- Ti2V2Ir [I4/mmm]: PET-OMAD-S (machine-learned potential) C44 37.35 GPa, ν_H 0.360, speed of sound (longitudinal, polycrystalline) 5.151 km s⁻¹, transverse acoustic velocity v_T in polycrystalline form 2.406 km s⁻¹, Debye temperature Θ_D from the average sound velocity 333.8 K
- SnS2 (stannic sulfide) [R-3m], atomically thin sheet, 3L: HSE06+D3 ionization potential (IP) 7.38 eV; vs measured: SnS2 (P-3m1): ionisation energy = 6.44 eV (single crystal, 300 K, slight surface contamination, possible band bending, XPS)
- 1T-TiSSe: r2SCAN+D3(BJ) volume 20.4 Å³/atom
- KOsOCl4 [C2/m], atomically thin sheet, 1-layer: HSE06+D3(BJ) calculated band gap E_g 0.00 eV
- Sr5BiAs2 [Fmmm], Ni substituting for As, 1 in 8: r²SCAN (remark: doubtful: the cells may be in different spin or electronic states, so their differences needn't come from the stated change) substitution energy 3.38 eV
- Sr2PdAg [P21/m], neutral vacant silver site (VAg), 32-atom simulation cell: HSE03 DOS near E_F (about ±0.4 eV) 0.439 states/eV per atom
- LiCaBi(100) slab [Pnma], d_slab = 7.7 Å: vdW-DF-C09 calculated minimum direct band gap 0.670 eV
- Ag2ZnF5(110) slab [Cmcm], d_slab = 8.0 Å: HSE06 CBM depth below vacuum 7.31 eV
- CaSnO3 [R-3], (10-11) surface, 9.1 Å film: TM (remark: doubtful: it includes the strain energy of another functional's geometry) specific surface energy 1.48 J/m²
- Mg2YNi [Cmcm]: SevenNet-l3i5 (machine-learned potential) (remark: without LO-TO splitting) highest phonon wavenumber at q = 0 (without LO–TO splitting) 235 cm-1
- Ag2GeS2Se [Cmc21], (100) surface, 5.9 Å film: HSE06 mean NN distance 2.307 Å, vertical distance between the film's topmost and bottommost nuclei 3.842 Å, shortest interatomic distance d_min 2.190 Å
- Ti2RuAl3 [P63/mmc], (10-10) surface, 8.8 Å film: r²SCAN specific surface energy 1.67 J/m²